Calculated properties

According to DFT-HSE06, O interstitial near the amorphous Hf<sub>0.5</sub>Zr<sub>0.5</sub>O<sub>2</sub>/amorphous SiO<sub>2</sub> interface (4.0 Å into amorphous Hf<sub>0.5</sub>Zr<sub>0.5</sub>O<sub>2</sub> from interface 1, bonded to 3 Hf + 1 O at charge +2 and to 1 Hf + 1 Si at charge -2) (remark: one site in one model; a metastable level; the glass itself may hold the carrier; includes a wider rearrangement of the stack; the defect moves or rebonds away from this site; not converged with the cell's size; this method missed its lab check; includes rebonding) has a vertical level above valence band of amorphous Hf0.5Zr0.5O2 (charge +1 to 0) of 1.95 eV, a relaxation energy after the vertical transition (charge +1 to 0) of 1.91 eV and a mass-weighted displacement ΔQ between the charge states (+1/0) of 15.4 amu^½ Å.